crystal, space group, case, theory, remark, surface energy per unit area [J/m²]
Ca4Sr8Ba, I4/m, "(100) surface plane, 22.1 Å slab", r2SCAN+SOC, doubtful: it includes the strain energy of another functional's geometry, 0.45
TaNbCo, Fmmm, "(110) surface, 6.4 Å film", r2SCAN+rVV10, doubtful: it includes the strain energy of another functional's geometry, 3.19
Zr3CuAl3Si2, P-62m, "(10-10) surface, 11.6 Å film", optB88-vdW, doubtful: it includes the strain energy of another functional's geometry, 1.88
Sn5CdSe6, C2/m, "(010) surface plane, 18.8 Å slab", r²SCAN, -, 0.30
BaMg2Au, Cmcm, "(001) surface, 16.8 Å film", PET-OMAD-S (machine-learned potential), -, 0.64
AlCu3La2, P63/mmc, "(10-10) surface plane, 14.4 Å slab", vdW-DF3-opt1, doubtful: it includes the strain energy of another functional's geometry, 1.15
AlAu2Hf, P63/mmc, "(10-10) surface plane, 7.6 Å slab", HSE, doubtful: it includes the strain energy of another functional's geometry, 1.76
Hf2Ta3VC6, C2/m, "(100) surface, 9.4 Å film", HSE, doubtful: it includes the strain energy of another functional's geometry, 3.76
Cu3Si, P63/mmc, "(0001) surface plane, 4.1 Å slab", HSE, doubtful: it includes the strain energy of another functional's geometry, 1.10
ZnRh2Sr, R-3m, "(11-20) surface plane, 10.9 Å slab", r²SCAN, -, 1.28
RbKCaH4, I4mm, "(100) surface, 11.0 Å film", LDA, doubtful: it includes the strain energy of another functional's geometry, 0.37
GaNiV4, Cmmm, "(100) surface plane, 7.8 Å slab", HSE, doubtful: it includes the strain energy of another functional's geometry, 2.50
MgZnIn, P-6m2, "(11-20) surface, 6.9 Å film", HSE, doubtful: it includes the strain energy of another functional's geometry, 0.59
SrAgCu2, R3m, "(11-20) surface, 8.6 Å film", r²SCAN, -, 0.90
AuNbTi, P4/nmm, "(100) surface plane, 8.3 Å slab", r2SCAN+SOC, doubtful: it includes the strain energy of another functional's geometry, 2.15
CoUP2, P4/nmm, "(100) surface plane, 3.7 Å slab", BEEF-vdW, doubtful: it includes the strain energy of another functional's geometry, 1.52